DFT results

Q: What does MS1 give for FeCo$_{2}$NiPd (#2) (P-1-ordered, unlike-pair fraction 80%) (remark: doubtful: the cells may be in different spin or electronic states, so their differences needn't come from the stated change)?
A: The magnetization M is 1.5 μB/atom.